{"formula": "C₃H₈Cl₅N₂NaO₂Os", "sg": "No. 2", "case": "(100)-oriented surface, top layer Cl (out of H₂ClO), then H₂O (out of H₂ClO) and Cl", "xc": "r²SCAN+rVV10", "surface energy [J/m²]": 0.26}